Simulation summary

Q: What does G0W0@ωB97X-D3(BJ)//ωB97X-D3(BJ) give for gaseous Ta(allyl)Cl4 (name: (allyl)tetrachlorotantalum) (remark: not checked against measurements)?
A: The ionisation energy of occupied level 13, counted from the highest, degenerate levels grouped is 14.6 eV, the ionisation energy of occupied level 14, counted from the highest, degenerate levels grouped is 15.8 eV, the ionisation energy of occupied level 15, counted from the highest, degenerate levels grouped is 17.2 eV, the ionisation energy of occupied level 16, counted from the highest, degenerate levels grouped is 19.4 eV, the ionisation energy of occupied level 17, counted from the highest, degenerate levels grouped is 22.6 eV and the ionisation energy of occupied level 18, counted from the highest, degenerate levels grouped is 24.5 eV.

Task: estimate the rev-vdW-DF2 result for the reaction SiH2I2* → SiHI2* + H* on Si-terminated PtSi(011) (axes b < a < c) precovered with 15.8 Si per nm² (1.58 nm² cell) (remark: this method missed its lab check on clean surfaces' barriers; the search may have missed a lower arrangement of the layer).
Answer: activation energy (Ea) relative to the adsorbed reactant state 0.48 eV and transition-state energy referenced to the vapour-phase reactant -0.15 eV